First-principles data

Ag8MnSb7S8 (space group P1); HSE06; computed min. direct gap: 0.29 eV
MgAg6Zn6 (001) surface (space group Immm); r2SCAN; surface energy per unit area: 0.96 J/m2
Zr2PdSb3 (space group P-4m2), (112) surface; LDA; surface energy per unit area: 1.27 J/m2
ZrSnO4 (space group Cmmm), germanium at an interstitial site; the study of a defect (r2SCAN, against HSE06's band edges); defect formation enthalpy at mid-gap EF under the growth conditions most favourable to the defect: -0.19 eV; energy to form the interstitial from its elemental reservoir at a mid-gap Fermi level: -0.19 eV
La2B4O9 (space group P-1); r2SCAN; volume: 10.3 Å^3/atom
Tm2InTe (space group Cmcm); r2SCAN (remark: 4f moments left out); magnetization M: 0.00 Bohr magnetons per atom
Ga2GeS (space group I-42d); HSE06; computed min. direct gap: 1.47 eV; computed E_gap with SO coupling: 1.45 eV; ρ: 4.54 g/cm3; energy above the convex hull of competing phases: 20 meV/atom
SmNb2N4 (space group Cmcm), (111) surface; r2SCAN; surface energy per unit area: 1.50 J/m2
HfZr4C4 (001) surface (space group I4/m); r2SCAN; vacuum work function: 3.48 eV
Sc3Cu4Ge4 (015) surface (space group Immm); r2SCAN; vacuum work function: 4.39 eV
Ga4Sb2S9 (space group P21/m); DD-RSH-CAM with spin-orbit coupling; computed bandgap difference (lowest direct − fundamental, DD-RSH-CAM): 0.19 eV
HfCuGe (space group I4/mmm); r2SCAN, for its lowest face; surface formation energy per unit area: 1.55 J/m2; Φ: 4.55 eV
Hf2NiAl3 (10-10) surface (space group P63/mmc); r2SCAN; surface energy per unit area: 1.93 J/m2
Pd2Te3 (space group R-3m); r2SCAN+rVV10; E_form of the lowest-energy stoichiometric antisite pair: 1.39 eV
Zr3TiO8 (space group I-42m), (100) surface; r2SCAN; surface energy per unit area: 1.51 J/m2
UAu4 (space group I4/m); r2SCAN; largest atomic magnetic moment: 2.43 μB; Js: 0.00 T; magnitude of the spin polarisation P at the Fermi energy: 0.00 %; energetic preference for ferromagnetism over the lowest-lying alternative ordering: -59 meV per magnetic atom